First-principles data

## clean (10-10) surface of GaN, surface Ga atom (bonded to 3 N, and to O of the adsorbate; level with the adsorbate-free surface's top heavy atom; Ga-N 1.91 to 1.98 Å, Ga-adsorbate O 1.87 Å) beside reacted hexafluoroacetylacetone (enol) (split into C5HF6O2 (on Ga and N) and H (on N)), θ = 1.01 nm⁻²
r²SCAN on r²SCAN+rVV10 geometries results
remark: other products may be lower
Bader charge of Ga (ground state): 1.70 e
Bader charge of Ga (with the core hole, counting its charge): 2.02 e